Computed values

nitrided SiO₂/4H-SiC(112̄0), interstitial H (charge +1; 7.3 Å into the 4H-SiC from the interface; nearest its centre are H at 0.0 Å, C at 1.1 Å and Si at 1.9 Å) in a stack by PBEsol on HSE06 geometries (remark: atoms' shifts narrowly missed their lab check; one small model of the interface) → initial-state C 1s core-level shift (CLS) in binding energy due to the defect for a single atom at 3.3 Å from its centre (lower in value of 2 inequivalent sites there) 0.36 eV, defect-induced C 1s BE shift without final-state effects (one atom 3.3 Å from the defect center, higher signed value of the 2 site types there) 0.47 eV
polar orthorhombic (Pca21) Hf0.25Zr0.75O2 with Mg on 6.25% of the cation sites and compensating vacancies on 3.12% of the O sites, stress-free, one quasi-random Zr23Hf7Mg2O62 cell by DFT-LDA (remark: not checked against measurements) → a 5.172 angstrom, b 5.012 angstrom, cell parameter c 5.040 angstrom
(0001) face of β-Si₃N₄ bearing 6.0 NH₂ and 6.0 NH per 100 Å², reaction N-H* + TiF4 → N-TiF3* + HF (first ligand exchange), 1.50 nm² cell by HSE06-D3(BJ)//r²SCAN+rVV10 with a CCSD(T) cluster correction (remark: r2SCAN+rVV10 missed its lab check on barriers) → E_act (adsorbed reactants → TS) 1.43 eV, ΔE‡ relative to separated reactants 0.10 eV, reverse activation energy relative to the adsorbed products 0.01 eV, overall barrier for reaction and desorption, taken as the largest uphill energy difference from any earlier to any later state 1.48 eV
ZnTe (zinc telluride) (F4̄3m, #216), interstitial platinum by r²SCAN+rVV10 (remark: the spin is unsure; a lower state may be missing) → number of unpaired electrons per defect of charge +1 1, number of unpaired electrons per defect of charge 0 0.0, number of unpaired electrons per defect of charge -1 1, number of unpaired electrons per defect of charge -2 0.0, on-site magnetic moment of Pt in the +1 charge state, integrated over the PAW sphere 0.18 μ_B, on-site magnetic moment of Pt in the -1 charge state, integrated over the PAW sphere 0.17 μ_B
association complex formed by HfH(CH₃O)₃ and BH₃ in the gas phase before they exchange ligands to yield HfH₂(CH₃O)₂ and BH₂OCH₃, singlet by PW6B95-D3(BJ)//ωB97X-D3(BJ) (remark: not checked against measurements) → enthalpy change from the free reactants at 298 K -212.5 kJ/mol
SiO₂(101) (α-cristobalite, 4.9 single silanols/nm²), band of the symmetric N-C stretch of CH3 bonded to N (mixed with the N-N stretch of NH bonded to Hf and N; one mode per cell) at the reacting site after the step O-HfCl3* + Me2NNH2 → O-HfCl2(NHNMe2)* + HCl (earlier: HfCl4 binds at O-H and loses Cl as HCl), 1.6 nm² cell by DFT (PBEsol) (remark: not checked against measurements; the product may have lower forms) → IR intensity per cell with the field normal to the surface 16 km/mol
reaction ScI3* + SiH3* → ScI2* + SiH3I* on Sc/Si-terminated ScSi(010) (axes c < a < b) by harmonic transition-state theory on optB88-vdW//rev-vdW-DF2 (remark: the same calculation in rev-vdW-DF2 missed its lab check on barriers; the barrier may be too low, as DFT didn't follow the whole path; the path's real top is probably higher; only an estimate, as no saddle converged) → log10 of the forward rate constant in s⁻¹ at 200 °C, per site at unit coverages -4.6, log10 of the forward rate constant in s⁻¹ at 300 °C, per site at unit coverages -1.5, log10 of the forward rate constant in s⁻¹ at 400 °C, per site at unit coverages 0.8
O vacancy near the SiO₂/Si₀.₅Ge₀.₅(001) interface, with Si₀.₅Ge₀.₅ strained to Si, 0.9 Å into the Si0.5Ge0.5 from interface 1, total charge 0, reaction: Si-Si + H2O → Si-OH + H-Si by r2SCAN meta-GGA (remark: one path at one site in one model; the bonds that change differ from those named; not checked against measurements) → reverse barrier 1.52 eV
wurtzite AlN (P63mc), W on Al's site, net spin 1 μB at charge +2 and 2 μB at charge +1 by HSE06 hybrid DFT (remark: such barriers missed their lab check, and real ones can be far lower) → Marcus barrier for electron capture in charge state +2 2.00 eV, Marcus barrier height for hole trapping at the defect with charge +1 0.68 eV
amorphous TiSi2O6, one NH3 molecule, at one cell's lowest site, centred 2.3 Å from the nearest atom of the undisturbed glass, closest contact H to O 1.78 Å by r²SCAN+rVV10 (remark: not checked against measurements; a learned potential made the glass; bonds of the glass change; counted from a lower form of the glass) → gas insertion energy E_ins (w.r.t. the free gas, negative for binding) -1.38 eV, zero-point vibrational energy (ZPVE) correction to the solution energy 0.15 eV
amorphous In-Zn oxide (In:Zn = 1:2), O atom (bonded to 1 In and 2 Zn; 3.57 Å from the defect) at an O vacancy (charge 0; the missing O was bonded to 2 In and 2 Zn; nearest metals In at 1.8 Å, Zn at 1.8 Å, Zn at 2.5 Å, In at 2.7 Å and Zn at 3.1 Å) by HSE06 on r²SCAN geometries (remark: such values missed their lab check; a learned potential made the glass) → oxygen-17 quadrupolar coupling C_Q 3.23 MHz
Ta at the coincidence boundary between Cu (001) and TiN (001), one solute atom per 0.83 nm², matched at 13:9 surface cells, rotated by 33.7°, TiN strained by 1.5% and 1.5% by DFT (PBEsol) (remark: the same calculation in r2SCAN missed its lab check; an idealized interface, with no sites tried inside the TiN) → ΔW_sep per solute atom (Rice-Wang), solute on the Cu fracture surface, negative for embrittlement 1.73 eV
the reaction Al(CH3CH(CH2)CH3)(dmap)* → Al(dmap)* + CH3CH(CH2)CH3* on Al-terminated NiAl(100), dmap: 1-dimethylamino-2-propoxide by optB88-vdW//rev-vdW-DF2 (remark: the same calculation in rev-vdW-DF2 missed its lab check; the saddle has no imaginary mode on a rigid slab) → activation barrier relative to the adsorbed reactant 0.60 eV
rhombohedral bismuth telluride, titanium substitutional on bismuth by HSE06 hybrid DFT (remark: unreliable, as a larger cell changes the relaxation energy greatly; this method missed its lab check on levels) → d_FC (electron capture, initial charge state +1) 0.20 eV, average phonon energy ⟨ħω⟩ for electron trapping at a defect of charge +1 15 meV
zinc-blende gallium phosphide (F4̄3m, #216), interstitial nickel (Niᵢ) diffusion, path: the lowest for long-range travel, charge 0 by r2SCAN meta-GGA (remark: not checked against measurements) → minimum eigenvalue of ΔP_ij = P_ij(saddle) − ⟨P_ij(ground state)⟩, averaged over orientations, P being the elastic dipole tensor (positive for expansion) -2.7 eV, middle principal value of the elastic dipole difference between the transition state and the orientational average of the ground state, positive for expansion -2.2 eV, largest eigenvalue of ΔP_ij = P_ij(saddle) − ⟨P_ij(ground state)⟩ averaged over orientations (positive for lattice expansion) 2.9 eV
amorphous In-Ga-Zn oxide (In:Ga:Zn = 1:4:1), O atom (bonded to 1 In and 2 Ga; 2.67 Å from the defect) at an O vacancy holding one H (charge +1; as H on metal; the missing O was bonded to 1 In and 2 Ga; nearest metals Ga at 2.0 Å, In at 2.1 Å, Ga at 2.2 Å, Ga at 3.1 Å and In at 3.6 Å) by LAK on r²SCAN geometries (remark: such values missed their lab check; a learned potential made the glass) → oxygen-17 quadrupolar coupling C_Q 4.52 MHz